α-cristobalite SiO2(101) with 4.9 single silanols per nm², band of the Mo-Cl stretch of Cl bonded to Mo (one mode per cell) at the reacting site after the step O-MoCl4* + BEt3 → O-MoEtCl3* + BEt2Cl (earlier: MoCl5 binds at O-H and loses Cl as HCl), 1.6 nm² cell | rev-vdW-DF2 (remark: such values missed their lab check in r2SCAN+rVV10; the product may have lower forms; less sure, as it couples to atoms that were held) | harmonic normal-mode frequency 327 cm^-1
bare Ir(111), band of the skeletal bend at CH bonded to two C and Ir (mixed with the bend of CH bonded to two C and Ir; skeletal bend at Ir bonded to two C and 9 Ir; the highest in wavenumber of 4 such; 2 modes per cell) at the reacting site after the step RuCp2 → Ru(C5H5)* + C5H5*, 1.0 nm² cell | r²SCAN+rVV10 (remark: such values missed their lab check in r2SCAN+rVV10; the product may have lower forms) | intensity-weighted centroid of the harmonic frequencies 774 cm^-1
wurtzite gallium mononitride, substitutional B on the Ga site complexed with substitutional Ca on the Ga site, charge -1, Cs symmetry, local vibrational mode: the 3rd highest of 8 found about its light atoms, mostly of atoms other than the defect's B | DFT (r2SCAN) (remark: the structure may be metastable in r2SCAN) | mode frequency (harmonic) 816 cm^-1 | mode wavenumber in the harmonic approximation (defect B as B-10 rather than B-11) 818 cm^-1
(0001) face of beta-Si3N4 carrying 6.0 NH2 sites and 6.0 NH sites per nm², band of the N-H stretch of hydrogen-bonded NH bonded to two Si (the higher in wavenumber of 2 such; one mode per cell) at the reacting site before the step N-H* + N-Hf(NH2)3* → (N)2Hf(NH2)2* + NH3 (earlier: HfCl4 binds at N-H and loses Cl as HCl, then NH3 replaces the grafted group's Cl with NH2, releasing HCl (three times)), simulation cell of 1.5 nm² | r²SCAN+rVV10 (remark: such values missed their lab check in r2SCAN+rVV10) | harmonic normal-mode frequency 3402 cm^-1 | harmonic wavenumber ν̃ of the deuterated analogue (D instead of H) 2487 cm^-1